First-principles data

Crystal, Space group, System, Theory, Remark, Result
V4CN3, Pm-3m, uniaxially strained by -3.6% along [001], GFN1-xTB (tight binding), -, mean atomic volume 8.3 Å3/atom
NbMoSe2Te2, P3m1, -, MACE-MPA-0 (machine-learned potential), doubtful: it includes the strain energy of another functional's geometry, formation energy -0.55 eV per atom
ordered In0.5Ga0.5P0.5As0.5, R3m, -, WC, -, calculated electronic band gap 0.27 eV
PdCoTe2Se2, P2/m, -, LDA, -, "near-Fermi-level density of states (DOS, window half-width ≈ 0.2 eV) 0.393 states/eV per atom"
Cu2RhCoAl4, P4/mmm, -, LDA, -, net magnetization 0.00 μ_B/atom
K2TaVO6, Amm2, -0.75% biaxial strain in the (001) plane, PBEsol, -, mean atomic volume 12.2 Å3/atom
In2Ga6Te3Se5, P3m1, +1.2% shear strain between [1-100] and [0001], PBE+D3(BJ), -, calculated lowest direct band-gap energy E_dir 0.347 eV
FeCo2PtB4, Pm, -, PBEsol, -, crystal density 10.29 g/cc; mean distance to the closest neighbouring atom 1.969 Å; a-axis length 3.966 Å; b 3.130 Å; c-axis lattice parameter 5.361 Å; conventional-cell β 92.24 °
ordered Sn0.5Si0.5O2, I-4m2, -, LDA, -, static dielectric constant ε0 16.5
HfWO5, Pm, -1.2% uniaxial strain along [001], PBEsol, -, calculated lowest direct band-gap energy E_dir 0.862 eV
SnGe2O6, C222, -, MACE-MPA-0 (machine-learned potential), without LO-TO splitting, top zone-centre optical mode 906 1/cm
ordered GaP0.5As0.5, P3m1, -, PBEsol, -, GH 47.32 GPa; VRH Young's modulus 117.8 GPa; c11 146.5 GPa; c12 48.97 GPa; c13 32.36 GPa